Computed values

According to TM, RhTa (P2/m) has a density of states within about 0.2 eV of the Fermi energy of 0.943 states/eV per atom. According to vdW-DF-cx, AlZn3La (I4mm) has a density of states within about 0.2 eV of the Fermi energy of 0.443 states/eV per atom.